Simulation summary

Within HSE06 hybrid DFT, Co on La's site in hexagonal La2O3 (P-3m1) (charge +3, spin 5/2, about Cs symmetry, nucleus: O with 1 Co at 1.79 Å and 3 La at 2.65 to 3.21 Å, 1.79 Å from the atom with the most spin) (remark: a lower, rearranged state exists) is found to have a smallest-magnitude principal value of the ¹⁷O hyperfine tensor of -9.40 MHz, an intermediate-magnitude principal value of the ¹⁷O hyperfine tensor of -15.7 MHz, an oxygen-17 hyperfine interaction tensor eigenvalue farthest from zero of -16.9 MHz and a core spin-polarisation contribution to A_iso(¹⁷O) of 13.2 MHz.
The O_C–Mg_Si pair in 4H-silicon carbide (4H polytype, charge +1, spin 1/2, on the hexagonal site of C and the quasi-cubic site of Si, about C1 symmetry, nucleus: O with 3 Si at 1.91 to 1.92 Å and 1 Mg at 2.09 Å, part of the defect, 3.49 Å from the atom with the most spin) was studied in HSE06 hybrid DFT, where its smallest-magnitude principal value of the ¹⁷O hyperfine tensor equals 0.75 MHz, its intermediate-magnitude principal value of the ¹⁷O hyperfine tensor equals 2.11 MHz, its oxygen-17 hyperfine interaction tensor eigenvalue farthest from zero equals 2.20 MHz and its core spin-polarisation contribution to A_iso(¹⁷O) equals 0.21 MHz.
Within HSE06 hybrid DFT, the V_Ge–Sb_Ge pair in rutile germania (charge -2, spin 1/2, about C1 symmetry, nucleus: O with 2 Ge at 1.77 to 1.78 Å, 2.94 Å from the atom with the most spin) is found to have a smallest-magnitude principal value of the ¹⁷O hyperfine tensor of -3.59 MHz, an intermediate-magnitude principal value of the ¹⁷O hyperfine tensor of -3.68 MHz, an oxygen-17 hyperfine interaction tensor eigenvalue farthest from zero of -12.6 MHz and a core spin-polarisation contribution to A_iso(¹⁷O) of 2.20 MHz.
The Hᵢ–Be_Ga pair in monoclinic gallium(III) oxide (charge +1, spin 1/2, on the Ga site with 4 O at a mean 1.84 Å, about C1 symmetry, nucleus: O with 3 Ga at 1.87 to 1.99 Å, 2.41 Å from the atom with the most spin) was studied in HSE06 hybrid DFT, where its smallest-magnitude principal value of the ¹⁷O hyperfine tensor equals -12.1 MHz, its intermediate-magnitude principal value of the ¹⁷O hyperfine tensor equals -12.2 MHz, its oxygen-17 hyperfine interaction tensor eigenvalue farthest from zero equals -126 MHz and its core spin-polarisation contribution to A_iso(¹⁷O) equals 32.2 MHz.
The Y_Hf–Ta_Hf pair in HZO (HfZrO₄) (Pc) (polar orthorhombic phase, Hf and Zr in alternate (001) planes, charge +1, spin 1/2, about C1 symmetry, nucleus: O with 1 Hf at 2.03 Å, 1 Zr at 2.14 Å, 1 O at 2.33 Å and 1 Y at 2.42 Å, 2.33 Å from the atom with the most spin) was studied in HSE06 hybrid DFT (remark: a lower, rearranged state exists), where its smallest-magnitude principal value of the ¹⁷O hyperfine tensor equals 17.2 MHz, its intermediate-magnitude principal value of the ¹⁷O hyperfine tensor equals 18.3 MHz, its oxygen-17 hyperfine interaction tensor eigenvalue farthest from zero equals -165 MHz and its core spin-polarisation contribution to A_iso(¹⁷O) equals 52.5 MHz.
The O_N–Al_Si pair in sinoite (disilicon dinitride oxide) (charge -1, spin 1/2, about C1 symmetry, nucleus: O with 2 Si at 1.62 to 1.63 Å, 3.54 Å from the atom with the most spin) was studied in HSE06 hybrid DFT (remark: this charge is never the stable one), where its smallest-magnitude principal value of the ¹⁷O hyperfine tensor equals -5.71 MHz, its intermediate-magnitude principal value of the ¹⁷O hyperfine tensor equals -5.73 MHz, its oxygen-17 hyperfine interaction tensor eigenvalue farthest from zero equals -9.81 MHz and its core spin-polarisation contribution to A_iso(¹⁷O) equals 0.77 MHz.
Within HSE06 hybrid DFT, the P_Si–F_O pair in zircon-type hafnium orthosilicate (charge -1, spin 1/2, about C1 symmetry, nucleus: O with 1 P at 1.78 Å and 2 Hf at 2.04 to 2.08 Å, 1.78 Å from the atom with the most spin) (remark: this charge is never the stable one) is found to have a smallest-magnitude principal value of the ¹⁷O hyperfine tensor of -103 MHz, an intermediate-magnitude principal value of the ¹⁷O hyperfine tensor of -104 MHz, an oxygen-17 hyperfine interaction tensor eigenvalue farthest from zero of -163 MHz and a core spin-polarisation contribution to A_iso(¹⁷O) of 14.5 MHz.
Within HSE06 hybrid DFT, Ti on Hf's site next to interstitial Li in monoclinic HfO2 (P21/c) (charge 0, spin 1/2, about C1 symmetry, nucleus: O with 1 Li at 2.07 Å, 3 Hf at 2.17 to 2.25 Å and 1 Ti at 2.24 Å, 2.24 Å from the atom with the most spin) is found to have a smallest-magnitude principal value of the ¹⁷O hyperfine tensor of -1.90 MHz, an intermediate-magnitude principal value of the ¹⁷O hyperfine tensor of 3.61 MHz, an oxygen-17 hyperfine interaction tensor eigenvalue farthest from zero of 4.13 MHz and a core spin-polarisation contribution to A_iso(¹⁷O) of 0.39 MHz.